Calculated properties

| crystal | symmetry | method | energy difference ΔE with respect to the Pmn21 phase [meV atom⁻¹] |
|---|---|---|---|
| trigonal InAlN2 | P3m1 | PET-OMAD-S+D3(BJ) (machine-learned potential) | 51.00 |